DFT results

the magnesium cadmium oxide MgCd4O5 (I-4) (-1.5% uniaxial strain along [001]) was studied in HSE06, where its lattice constant a equals 7.890 Å, its lattice constant c equals 4.904 Å, its density equals 6.027 g/cm³, its mean distance to the nearest neighbour equals 2.084 Å, its shortest distance from Cd to its first shell of neighbours equals 2.190 Å and its longest distance from Cd to its first shell of neighbours equals 2.201 Å. Within r2SCAN, the lithium niobium oxide Li3NbO4 (I4/mmm) (+1.5% biaxial strain in the (110) plane) is found to have a lattice constant a of 4.123 Å, a lattice constant c of 8.580 Å, a density of 4.048 g/cm³, a mean distance to the nearest neighbour of 2.008 Å, a shortest distance from O to its first shell of neighbours of 1.911 Å and a longest distance from O to its first shell of neighbours of 2.379 Å. Within r2SCAN, intermetallic Ta2CoAl3 (R-3m) is found to have a lattice constant a of 5.061 Å, a lattice constant c of 11.79 Å, a density of 9.561 g/cm³, a mean distance to the nearest neighbour of 2.592 Å, a shortest distance from Co to its first shell of neighbours of 2.448 Å and a longest distance from Co to its first shell of neighbours of 2.448 Å. Ti2PdTe3Se3 (R3) was studied in r2SCAN+rVV10, where its lattice constant a equals 6.322 Å, its lattice constant c equals 19.39 Å, its density equals 6.100 g/cm³, its mean distance to the nearest neighbour equals 2.563 Å and its mean distance from Ti to its 3 nearest neighbours equals 2.488 Å. the cadmium mercury zinc selenide Cd2HgZnSe4 (Cm) (-0.8% biaxial strain in the (001) plane) was studied in HSE06, where its lattice constant a equals 14.06 Å, its lattice constant b equals 4.230 Å, its lattice constant c equals 7.460 Å, its density equals 6.121 g/cm³, its mean distance to the nearest neighbour equals 2.561 Å and its shortest distance from Hg to its first shell of neighbours equals 2.646 Å. Within r2SCAN, SnGe4Se4Te (R3m) (+1.5% biaxial strain in the (0001) plane) is found to have a lattice constant a of 4.089 Å, a lattice constant c of 53.13 Å, a density of 5.521 g/cm³, a mean distance to the nearest neighbour of 2.728 Å, a shortest distance from Se to its first shell of neighbours of 2.679 Å and a longest distance from Se to its first shell of neighbours of 3.161 Å. the cesium tin bromide CsSnBr3 (R-3c) was studied in HSE06, where its lattice constant a equals 8.307 Å, its lattice constant c equals 20.02 Å, its density equals 4.093 g/cm³, its mean distance to the nearest neighbour equals 3.111 Å and its mean distance from Cs to its 9 nearest neighbours equals 4.008 Å. Within r2SCAN, CuInSSe (I212121) (-2.25% uniaxial strain along [001]) is found to have a lattice constant a of 5.704 Å, a lattice constant b of 5.712 Å, a lattice constant c of 11.16 Å, a density of 5.288 g/cm³, a mean distance to the nearest neighbour of 2.383 Å and a shortest distance from In to its first shell of neighbours of 2.514 Å. Within r2SCAN, intermetallic SrPtGa3 (I4mm) (at 5 GPa) is found to have a lattice constant a of 4.258 Å, a lattice constant c of 10.63 Å, a mean distance to the nearest neighbour of 2.634 Å and a mean distance from the Ga site to its first shell of neighbours of 2.570 Å. Within r2SCAN, the magnesium fluoride MgF2 (Pa-3) is found to have a lattice constant a of 4.918 Å, a density of 3.479 g/cm³, a mean distance to the nearest neighbour of 2.009 Å, a shortest distance from Mg to its first shell of neighbours of 2.009 Å and a longest distance from Mg to its first shell of neighbours of 2.009 Å. As measured, MgF2 (sellaite, P42/mnm) has a density of 3.18 g/cm³. CdI2-type SiS2 (P-3m1) (+0.5% uniaxial strain along [11-20]) was studied in HSE06+D3, where its lattice constant a equals 3.259 Å, its lattice constant c equals 5.964 Å, its density equals 2.783 g/cm³, its mean distance to the nearest neighbour equals 2.285 Å, its shortest distance from S to its first shell of neighbours equals 2.285 Å and its longest distance from S to its first shell of neighbours equals 2.293 Å. In experiments on unstrained SiS2 (orthorhombic, Ibam), the density is 2.02 g/cm³. InAl2BP4 (R3m) (at 16 GPa) was studied in PBEsol, where its lattice constant a equals 3.545 Å, its lattice constant c equals 36.87 Å, its density equals 3.768 g/cm³, its mean distance to the nearest neighbour equals 2.154 Å, its shortest distance from In to its first shell of neighbours equals 2.376 Å and its longest distance from In to its first shell of neighbours equals 2.407 Å. the titanium palladium germanide TiPdGe (F-43m) was studied in PBEsol, where its lattice constant a equals 5.884 Å, its density equals 7.399 g/cm³ and its mean distance to the nearest neighbour equals 2.548 Å. Within PBEsol, the magnesium tin antimonide MgSn2Sb2 (Cmc21) is found to have a lattice constant a of 4.723 Å, a lattice constant b of 17.18 Å, a density of 6.110 g/cm³ and a mean distance to the nearest neighbour of 2.978 Å. MgSeO4 (I-4) (-1.5% biaxial strain in the (001) plane) was studied in r2SCAN, where its lattice constant a equals 5.287 Å, its lattice constant c equals 7.839 Å, its density equals 2.535 g/cm³, its mean distance to the nearest neighbour equals 1.687 Å, its shortest distance from O to its first shell of neighbours equals 1.637 Å and its longest distance from O to its first shell of neighbours equals 1.637 Å. GeSc2STe3 (R3m) (-0.5% biaxial strain in the (0001) plane) was studied in r2SCAN+rVV10, where its lattice constant a equals 3.914 Å, its lattice constant c equals 41.08 Å, its density equals 5.276 g/cm³, its mean distance to the nearest neighbour equals 2.754 Å, its shortest distance from Sc to its first shell of neighbours equals 2.713 Å and its longest distance from Sc to its first shell of neighbours equals 2.844 Å.